DFT results

A Ga atom (bonded to 4 O and 1 H; to 4 O without the defect; 1.76 Å from the defect) at an O vacancy holding two H (charge +2; as one H on metal and a hydroxyl; the missing O was bonded to 3 Ga; nearest metals Ga at 1.8 Å, Ga at 1.8 Å, Ga at 2.3 Å, Ga at 2.9 Å and Ga at 3.3 Å) in Ga₂O₃ in the amorphous state was studied in DFT-r2SCAN (remark: not checked against measurements; a learned potential made the glass; without the cell's charged background, about 0.2 eV higher per unit of positive charge; with the core hole its sign may differ), where its Ga 1s XPS binding energy shift (initial-state approximation) referenced to the mean of all Ga sites in the defect-free film equals 0.49 eV and its initial-state Ga 1s core-level binding energy shift relative to the same atom in the defect-free structure equals 0.55 eV. Within DFT-r2SCAN, a Ga atom (bonded to 4 O; 3.96 Å from the defect) at an O vacancy holding one H (charge +1; as H on metal; the missing O was bonded to 2 Ga and 1 Zn; nearest metals Ga at 2.1 Å, Zn at 2.4 Å, Ga at 2.5 Å, Ga at 2.6 Å and Zn at 3.2 Å) in amorphous oxide of Ga and Zn in the atomic ratio 2:1 (remark: not checked against measurements; a learned potential made the glass; without the cell's charged background, about 0.2 eV higher per unit of positive charge; with the core hole its sign may differ) is found to have a Ga 1s XPS binding energy shift (initial-state approximation) referenced to the mean of all Ga sites in the defect-free film of -0.33 eV and an initial-state Ga 1s core-level binding energy shift relative to the same atom in the defect-free structure of 0.07 eV.